Computed values

PdAuBi8 [C222], biaxial ε_∥ = -1%, (100) plane; rev-vdW-DF2; theoretical band gap: 0.0 eV
Hf2ZrS2Se4, two-dimensional crystal, +2% equibiaxial in-plane strain; DFT (LDA); ionization energy: 6.1 eV
Ta2NbN3 [P-6]; PBEsol+SOC; density of states within about 0.2 eV of the Fermi level: 0.118 states/eV per atom
InP3O9 [Cc], +1.6% biaxial strain in (001), no Poisson relaxation; PBE+D3(BJ); mean electron effective mass: 0.64 m_e